Crystal; Case; Theory; Remark; ΔE = E_final − E_initial [eV]
an In dangling bond (backed by two As and one O) near the interface of Al2O3 on In-terminated InAs(001); 0.7 Å into the InAs from interface 2, the lower cation-terminated (001) face of InAs against Al2O3, total charge 0, reaction: In• + NH3 → In-NH2 + H; HSE; "one path at one site in one model; the released atom ends up bonded, not free; a carrier stays in the bands, so the reacting atoms have another charge; not checked against measurements"; 1.25
O dangling bond on an O with a single Hf neighbor near the interface of amorphous HfO₂ on single-layer MoS₂; 1.4 Å into the amorphous HfO2 from interface 1, total charge 0, reaction: O-H + H′2 → O-H′ + HH′; r2SCAN+rVV10; "one path at one site in one model; not checked against measurements"; 0.00
C dangling bond back-bonded to three Si atoms near the interface of SiO₂ on the polar (0001) and (000-1) faces of 4H-SiC; 0.8 Å into the 4H-SiC from interface 2, the C face, (000-1), of 4H-SiC against SiO2, total charge 0, reaction: C-H + H2O → C-OH + H2; r2SCAN+rVV10; "one path at one site in one model; not checked against measurements"; 2.28
O vacancy near the interface of SiO₂ on polar Al₀.₂₅Ga₀.₇₅N surfaces; 5.9 Å into the amorphous SiO2 from interface 1, the metal face, (0001), of Al0.25Ga0.75N against SiO2, total charge 0, reaction: among the atoms of Si-Si + a free H atom, a step that forms Si-H; RPBE; "one path at one site in one model; the start was held apart, and is no minimum; not checked against measurements"; -2.99